{"compound": "elementary step Al(C2H5)2Br* → Al(C2H5)Br* + C2H5* on Al3Sc(111) with mixed Al/Sc termination", "method": "rev-vdW-DF2", "Al-C distance in the transition state (breaking bond) [Å]": 2.71, "magnitude of the transition state's imaginary frequency (rigid slab) [cm-1]": 113, "net Bader charge on the adsorbate in the transition state [e]": -1.19, "zero-point correction to the forward barrier [eV]": 0.00}
{"compound": "elementary step Al(CH3)3Cl* + * → Al(CH3)2Cl* + CH3* on Al-terminated Al3Ti(110)", "method": "rev-vdW-DF2", "Al-C distance in the transition state (breaking bond) [Å]": 2.29, "magnitude of the transition state's imaginary frequency (rigid slab) [cm-1]": 47, "net Bader charge on the adsorbate in the transition state [e]": -0.98, "zero-point correction to the forward barrier [eV]": 0.00}
{"compound": "elementary step Al(CH3)ClF* → AlClF* + CH3* on RhAl(110) with mixed Al/Rh termination", "method": "rev-vdW-DF2", "Al-C distance in the transition state (breaking bond) [Å]": 2.61, "magnitude of the transition state's imaginary frequency (rigid slab) [cm-1]": 59, "net Bader charge on the adsorbate in the transition state [e]": 0.08, "zero-point correction to the forward barrier [eV]": -0.01}